Simulation summary

Compound	Symmetry	System	Theory	Remark	Result
gaseous RhCp(CO)(SMe2)	-	name: carbonyl(cyclopentadienyl)(dimethyl sulfide)rhodium	G0W0@ωB97X-D3(BJ)//ωB97X-D3(BJ)	not checked against measurements	ionization energy of occupied level 25, counted from the highest, degenerate levels grouped 26.7 eV; ionization energy of occupied level 26, counted from the highest, degenerate levels grouped 33.3 eV
(101) surface of α-cristobalite SiO₂ with 4.9 Q³ silanols/nm²	-	band of the umbrella of SiH3 bonded to O (one mode per cell) at the reacting site after the step O-H* + SiH3(NiPr2) → O-SiH3* + HNiPr2, A_cell = 1.6 nm²	rev-vdW-DF2	not checked against measurements; another conformer than in r2SCAN+rVV10; the product may have lower forms	IR intensity per cell from the dynamic dipole normal to the surface 210 km/mol
F-terminated bixbyite Y₂O₃(111) (3.1 F nm⁻²)	-	reaction Y(py)* + 3 F* → Y vacancy + YF3(py)(g) (py = pyridine) at a top Y atom (originally bonded to 3 O and 3 F), A = 1.94 nm² per surface cell	HSE06-D3(BJ)//r2SCAN+rVV10	not checked against measurements; a state may be metastable	desorption energy of the volatile etch product 7.84 eV
the reaction CH3CH(CH3)OH* → CH3CH(CH3)O* + H* on Rh(111) precovered with 1.9 (Cp) per nm²	-	1.57 nm² cell	r2SCAN+rVV10//rev-vdW-DF2	the same calculation in rev-vdW-DF2 missed its lab check on clean surfaces' barriers; the slab's lower magnetic state isn't used; the clean surface's cell may differ in width	ΔE_TS relative to the clean surface (gas-phase reference for both) -0.07 eV
gas-phase dissociative electron attachment e⁻ + MoCl3(OEt) → MoCl2(OEt)⁻ + Cl	-	-	CCSD(T)//ωB97X-D3(BJ)	not checked against measurements	E_th (thermochemical, 0 K) 1.64 eV
RuAl(110) with 4.0 F per nm² on its terrace	-	etch step *RuF3 + *F → RuF4(g) (the Ru is an adatom, and takes F from the terrace), 1.00 nm² cell	r2SCAN+rVV10	not checked against measurements; r2SCAN+rVV10's magnetism here may be an artefact	kinetic barrier 1.11 eV
β-Si₃N₄(0001) functionalized with 6.0 NH₂ and 6.0 NH per square nanometer	-	reaction N-H* + AlHMe2 → N-AlMe2* + H2 (first ligand exchange), lateral cell size 1.50 nm²	transition-state theory on HSE06-D3(BJ)//r2SCAN+rVV10	r2SCAN+rVV10 missed its lab check on barriers	base-10 logarithm of the forward reaction rate (s⁻¹ per vacant site) for the gaseous reactant at 1 Torr and 400 °C 3.3; log10 of the rate constant (s⁻¹) for reaction from the adsorbed state at 100 °C -2.0; log10 of the rate constant (s⁻¹) for reaction from the adsorbed state at 200 °C 1.1; log10 of the rate constant (s⁻¹) for reaction from the adsorbed state at 300 °C 3.2; log10 of the rate constant (s⁻¹) for reaction from the adsorbed state at 400 °C 4.6
monoclinic HfO₂	No. 14	defect pair of Mg substituting for Hf and S substituting for O, defect charge +1, S = 1/2, O position (3 × Hf, d_avg = 2.08 Å), ~C1 point symmetry	HSE06 hybrid DFT	this charge is never the stable one	total spin population on the Hf atoms 0.03 electrons; total spin population on the Mg atoms 0.00 electrons; total spin population on the O atoms 0.37 electrons; total spin population on the S atoms 0.61 electrons
amorphous Ga-Zn oxide (Ga:Zn = 2:1)	-	O atom (neighbours Ga at 1.87 Å (which has 4 O), Ga at 1.94 Å (4 O), Zn at 2.06 Å (3 O), Zn at 2.07 Å (5 O); 3.0 Å from the defect) at an O vacancy (charge 0; the missing O was bonded to 2 Ga and 1 Zn; nearest metals Zn at 1.3 Å, Ga at 1.6 Å, Ga at 2.8 Å, Ga at 3.2 Å and Ga at 3.5 Å)	LAK with a full core hole on r2SCAN geometries	such values missed their lab check; a learned potential made the glass; includes a lasting rearrangement of the glass	O K-edge onset energy relative to that of the same atom in the defect-free cell 0.54 eV; defect-induced shift of the same atom's O K-edge absorption centroid 0.08 eV
MoC	P-6m2	cleavage on the (0001) plane, WC-type structure, with a stepped cut in a cell of 5.82 × 5.82 Å at 60°	r2SCAN meta-GGA	not checked against measurements	Griffith work of fracture after relaxation (both fracture surfaces together, lowest-energy structure identified by r2SCAN) 6.73 J m⁻²
a free-standing (001) film of 6 cation layers cut from monoclinic (P21/c) ZrO2	-	2×1 cell, bare, doped with 2 La for Zr and 1 O vacancy per 54 Å² cell, dopants in the outermost cation layer	PBEsol on r2SCAN+rVV10 geometries	not checked against measurements; includes a lasting rearrangement of the host	energy of solution of lanthanum from hexagonal La₂O₃, forming monoclinic ZrO₂ -0.637 eV per La; Δ(E_vac,near − E_vac,far) on doping (faces near to and far from the dopants) -1.99 eV
bond cleavage in adsorbed SiBr₃Cl yielding SiBr₃* + Cl* on the Mo/Si termination of tetragonal MoSi₂(110)	-	-	optB88-vdW//rev-vdW-DF2	the same calculation in rev-vdW-DF2 missed its lab check; the barrier may be too low, as DFT didn't follow the whole path	reaction barrier measured from the adsorbed reactant 0.40 eV; apparent activation energy relative to the gas-phase reactant -2.10 eV
InAlP₂ (P-4m2) with 3.12% S substitution for P (6.8×10²⁰ cm⁻³)	-	ordered alloy, neutral dopants in a periodic supercell, undoped r2SCAN lattice parameters, without SOC	TASK on r2SCAN geometries	the same calculation in HSE06 missed its lab check; the band is ill-defined at some k-points; the sampled k-points may miss some valleys	E_F − E_V 2.715 eV; m*_e,opt 0.456 m_0; bare free-carrier plasmon energy 1.44 eV
gallium zinc oxide (amorphous, 5 Ga per 1 Zn)	-	Ga atom (bonded to 5 O; to 4 O without the defect; 2.90 Å from the defect) at interstitial H (charge -1; as a hydroxyl; nearest metals Zn at 2.2 Å, Ga at 2.6 Å, Ga at 2.7 Å, Ga at 2.8 Å and Ga at 2.9 Å)	r2SCAN meta-GGA	such values missed their lab check; a learned potential made the glass; metals trap two of the electrons; includes a lasting rearrangement of the glass; the sign means little, as η is near 1	quadrupole interaction constant C_Q of the ⁷¹Ga nucleus 12.6 MHz; η (EFG) 1
reaction AlCpI2* → AlCpI* + I* on Al-terminated NiAl(100)	-	-	harmonic transition-state theory on rev-vdW-DF2	this method missed its lab check on barriers; an adsorbate's ring lies on the surface, and has nearly left its metal	log10 k_f(200 °C) in s⁻¹ 11.5; log10 k_f(300 °C) in s⁻¹ 11.6; log10 k_f(400 °C) in s⁻¹ 11.8; log10(k_rev/s⁻¹) at 300 °C, per site at unit coverages 7.6
Ge–O bond cleavage of the Ge(GeH₃)(OH)₂–OGeH₃ cluster (native GeOx model) by HF in water	-	3 added explicit waters, c(etchant) = 1 mol/L, along the associative path	r2SCAN-D4/SMD//B3LYP-D4	this method missed its lab check; the change with temperature is unreliable	log₁₀(k_TST/s⁻¹) per bond (80 °C, [etchant] = 1 M) 3.6
solid Cr(C10H10)(CO)3 (C10H10 has SMILES CC1=Cc2ccccc2C1)	-	crystallizing as discrete molecules in P212121, with Z = 4 for the primitive cell	r2SCAN-D4//rev-vdW-DF2	the same calculation in rev-vdW-DF2 missed its lab check on differences between like compounds; melting and decomposition are ignored; this method overstates metal-organics' vapor pressures, on average over tenfold	vapour pressure at 25 °C expressed as log₁₀(p/Pa) -2.4; vapour pressure at 75 °C expressed as log₁₀(p/Pa) 0.3; vapour pressure at 125 °C expressed as log₁₀(p/Pa) 2.4; vapour pressure at 175 °C expressed as log₁₀(p/Pa) 3.9; sublimation temperature at 1 Torr vapor pressure 392 K
*SiH₄ + *F → *SiH₃ + *HF on tetragonal WSi₂(112), Si-terminated, with 16.9 F/nm² preadsorbed	-	lateral cell area: 1.24 nm²	r2SCAN+rVV10//rev-vdW-DF2	the same calculation in rev-vdW-DF2 missed its lab check on clean surfaces' barriers; the layer has a lower arrangement that the search missed; the surface itself rearranges; the layer rearranges into a higher form than its reference, and a lower one may exist; may include a further rebuilding of the surface	ΔE_TS relative to the clean surface (gas-phase reference for both) 1.32 eV
the gas-phase reaction TaCl4(Me-amd) → TaCl3(Me-amd) + Cl	-	Me-amd: N,N'-dimethylacetamidinato	a collision-limit estimate on ωB97M(2)//PBE0-D3(BJ)	not checked against measurements	log10(k∞,max/s⁻¹) at 200 °C -23.9; log10(k∞,max/s⁻¹) at 300 °C -16.8; log10(k∞,max/s⁻¹) at 400 °C -11.7
a-InGaZnO (In:Ga:Zn = 2:1:1)	-	O atom (of a hydroxyl; neighbours Zn at 2.00 Å (which has 5 O), In at 2.18 Å (6 O), In at 2.25 Å (6 O); H at 1.007 Å; 1.01 Å from the defect) at interstitial H (charge +1; as a hydroxyl; nearest metals Ga at 2.4 Å, In at 2.5 Å, Zn at 2.6 Å, In at 2.6 Å and Zn at 3.0 Å), broadening of 1 eV, energy axis shifted so the ZnO peak matches experiment	r2SCAN with half a core hole	not checked against measurements; a learned potential made the glass	O K-edge σ_abs at peak 1 of 2 1.41 Mb; cross section at the 2nd of 2 maxima in the O K-edge NEXAFS 0.48 Mb
dissociation of adsorbed CH₃CH₂OH into adsorbed CH₃CH₂O and H on the Ru(0001) surface precovered with 1.9 MeCp ligands per nm²	-	lateral cell area: 1.59 nm²	r2SCAN+rVV10//rev-vdW-DF2	the same calculation in rev-vdW-DF2 missed its lab check on clean surfaces' barriers; the clean surface's cell may differ in width	ΔE_TS relative to the clean surface (gas-phase reference for both) -0.09 eV
low-density a-InGaZnO₄ (ρ = 5.53 g/cm³)	-	In atom (bonded to 5 O; 3.69 Å from the defect) at two interstitial H from a split H2 (charge 0; as one H on metal and a hydroxyl; the metals nearest to either H are Zn at 1.7 Å, Zn at 1.7 Å, Zn at 2.3 Å, Ga at 2.4 Å and Ga at 2.6 Å)	r2SCAN meta-GGA	not checked against measurements; a learned potential made the glass; with the core hole its sign may differ	initial-state In 1s core-level binding energy shift relative to the In average in the defect-free film -0.14 eV; In 1s binding energy shift in the initial-state approximation, relative to the same atom without the defect 0.01 eV
amorphous In-Zn oxide (In:Zn = 1:5)	-	O atom (neighbours Zn at 1.84 Å (which has 3 O), Zn at 1.96 Å (4 O), Zn at 1.99 Å (3 O), Zn at 2.03 Å (4 O); 1.88 Å from the defect) at an O vacancy (charge 0; the missing O was bonded to 1 In and 4 Zn; nearest metals Zn at 1.7 Å, Zn at 1.7 Å, In at 2.3 Å, Zn at 2.3 Å and Zn at 2.4 Å)	r2SCAN with a full core hole	such values missed their lab check; a learned potential made the glass; it may ionize in a larger cell	O K-edge onset energy relative to that of the same atom in the defect-free cell -0.22 eV; defect-induced shift of the same atom's O K-edge absorption centroid 0.30 eV
GaAs(110), clean surface	-	band of the rock of CH3 bonded to N (the lower in wavenumber of 2 such; 3 modes per cell) at the reacting site after the step SiMe3(NMe2) → SiMe3* + NMe2*, A_cell = 1.4 nm²	rev-vdW-DF2	the product may have lower forms	mean harmonic wavenumber weighted by IR intensity 1073 cm-1
interstitial H near the interface of pseudomorphic Si on Si0.75Ge0.25(001)	-	6.8 Å deep in the Si from interface 1, bonds to 2 Si at charge +1 vs. 1 Si at charge -1	HISS	one site in one model; a metastable level in HSE06; its depth differs with its charge; the same calculation in HSE06 missed its lab check	(+1/0) charge transition level above the VBM of Si₀.₇₅Ge₀.₂₅ 0.94 eV
clean Ge(100)-p(2×2) with buckled dimers	-	surface Ge atom (bonded to 4 Ge, and to Al of the adsorbate; 1.9 Å below the adsorbate-free surface's top heavy atom) beside the adsorbed product of the step AlMe2* → AlMe* + Me* (earlier: AlMe3 monomer dissociates at its bond to Me), at a coverage of 0.78/nm²	r2SCAN+rVV10	the product may have lower forms	length of the shortest germanium–germanium bond 2.41 Å; largest bonded Ge–Ge distance 2.54 Å; Ge(surface)-Al(adsorbate) bond distance 2.80 Å
cubic AlGa₃P₄	No. 215	Sb substituting for Al, ordered phase of the alloy	r2SCAN with HSE06 band edges	such peaks were too low in GaN	peak emission energy E_em for electron capture at charge +2 (if radiative) 0.96 eV
acac-covered Pt(111)	-	1.29 nm² cell, acac: acetylacetonate	optB88-vdW//rev-vdW-DF2	not checked against measurements; at best metastable in rev-vdW-DF2; a forced packing, past saturation	adsorbate formation energy, averaged over all adsorbates at 7.0/nm², with respect to CH₄(g), H₂O(g) and H₂(g) 5.97 eV
InF₃(01-12) surface	-	ligand transfer F* + Ga(CH3)3 → CH3* + GaF(CH3)2, which hands CH3 to a top In atom (originally bonded to 6 F), A = 1.17 nm² per surface cell	rev-vdW-DF2//r2SCAN+rVV10	r2SCAN+rVV10 missed its lab check on barriers; a higher saddle may lie on the way; a ligand has nearly transferred in the adsorbed state; the barrier may be largely the molecule's release from another site; the saddle may be that of another motion	activation energy E_a, referenced to the adsorbed state 0.64 eV
hydroxylated (-111) face of monoclinic-phase ZrO₂ bearing 4.5 bridging OH groups per square nanometer	-	N atom (bonded to 2 C and Zr; one of 2 alike) of intact adsorbed Zr(NEtMe)4, at a coverage of 0.75/nm²	r2SCAN ΔSCF on r2SCAN+rVV10 geometries	its lab check passed, but had no case like this; a bond of the surface opens	N 1s binding energy (referenced to the vacuum level of the adsorbate-free surface, calibrated to one measured line) 402.15 eV
heavily tellurium-doped AlN (P63mc, 6.25% of the nitrogen replaced, 3.0×10²¹ dopant atoms/cm³)	-	non-SOC calculation, ordered array of neutral impurities, host at its undoped r2SCAN lattice constants	LAK on r2SCAN geometries	not checked against measurements; the structure may be peculiar to so small a cell	calculated first moment of the lowest majority-spin in-gap impurity band above the VBM 0.28 eV; calculated onset of the lowest majority-spin impurity band in the gap relative to E_VBM -0.04 eV; calculated top of the lowest impurity band in the majority-spin channel in the band gap, measured from the valence band maximum 1.35 eV; occupancy f of the lowest majority-spin impurity band (IB) in the gap 100 %; share on Te of the lowest majority-spin impurity band in the gap 43 %; weight on atoms neighboring Te of the lowest majority-spin impurity band in the band gap 9 %
bare (100)-oriented MgO surface	-	recoil ejection of O from the surface, one run with a 13.41 eV kick on the outermost O, 5-fold O-Mg bonded to the surface, 50° from the outward normal at a random open azimuth, 1.41 nm² surface cell at 0 K	r2SCAN molecular dynamics	-	E_⊥(O) at t = 55.8 fs 1.48 eV; E_⊥(O) at t = 67.3 fs 1.22 eV